An H atom (of a hydroxyl; nearest O at 0.984 and 1.89 Å; its O has Zn at 2.01 Å (which has 4 O), Ga at 2.03 Å (4 O)) at interstitial H (charge -1; as a hydroxyl; nearest metals Zn at 2.6 Å, Ga at 2.6 Å, Ga at 2.7 Å, In at 3.3 Å and In at 3.3 Å) in amorphous InGaZnO_x (In/Ga/Zn molar ratio 1/3/2) was studied in HSE06 on r2SCAN geometries (remark: such values missed their lab check, which had only other elements; a learned potential made the glass; metals trap two of the electrons, and in HSE06 such forms are almost never as stable as charge +1), where its ²H C_Q equals 0.240 MHz and its ηQ equals 0.04.
The reaction OH(surface) + 1/2 Cl2(g) → Cl(surface) + 1/2 O2(g) + 1/2 H2(g) on 4H-SiC(0001) with 1 ML of OH atop Si, after OH-to-Cl exchange at 6.1 sites per nm² (0.98 nm² supercell) was studied in HSE06//r2SCAN+rVV10 (remark: r2SCAN+rVV10 missed its lab check on metals; on the hexagonally stacked one of this polytype's two terraces; the starting surface has a lower form), where its average reaction energy from zero to this coverage equals 2.15 eV.
An In atom (neighbours O at 2.16, 2.16, 2.16, 2.18, 2.27 and 2.38 Å; nearest metal Ga at 2.97 Å; 2.6 Å from the defect) at interstitial H (charge +1; as a hydroxyl; nearest metals In at 2.6 Å, In at 2.7 Å, Zn at 2.7 Å, Zn at 2.8 Å and Zn at 3.0 Å) in amorphous InGaZnO_x (In/Ga/Zn molar ratio 2/1/2) was studied in r2SCAN ΔSCF (remark: not checked against measurements; a learned potential made the glass; without the cell's charged background, about 0.2 eV higher per unit of positive charge), where its In 3d core-level binding energy shift relative to the In average in the defect-free film equals 0.24 eV.
loss of CO⁺ from gaseous Ru(C₂H₄)(CO)₄⁺ to leave neutral Ru(C₂H₄)(CO)₃ was studied in ωB97M-V//ωB97X-D3(BJ) (remark: not checked against measurements), where its ΔE of dissociation at 0 K equals 8.27 eV.
Within optB88-vdW//rev-vdW-DF2, adsorbed IrF₆ on Ir(211) (remark: the same calculation in rev-vdW-DF2 missed its lab check; some starts fell apart, so it may be short-lived) is found to have an energy of adsorption (negative = exothermic) of -3.07 eV and a formation energy referenced to solid Ir and gas-phase HF and H₂ of 2.52 eV.
Within r2SCAN + one-dimensional multiphonon theory with HSE06 coupling, As replacing N (AsN) in beta-trisilicon tetranitride [P6₃/m] (at the N site with 3 Si neighbors (average distance 1.74 Å), spin moment 1 μB in the -1 charge state and 0 μB in the -2 charge state, with the -1 charge state in a metastable structure) (remark: one charge is never the lowest (negative U); depends on where the coupling is taken; such values missed their lab check badly, and real capture can be far faster) is found to have a direct MPE electron capture cross section at 300 K (initial charge -1) of 5.1e-19 cm².
Within CCSD(T)//ωB97X-D3(BJ), gaseous PH2Me (name: methylphosphine) is found to have a vertical ionization energy of 9.70 eV.
SiCl₃N(C(CH₃)(NCH(CH₃)₂))(CH(CH₃)₂) adsorbed at the NiSi(111) facet with mixed nickel and silicon termination was studied in r2SCAN+rVV10//rev-vdW-DF2 (remark: the same calculation in rev-vdW-DF2 missed its lab check; a lower, chelated state may have been missed), where its energy of adsorption (negative = exothermic) equals -1.20 eV and its formation energy relative to CH₄(g), NH₃(g), SiH₄(g), HCl(g) and H₂(g) equals 3.30 eV.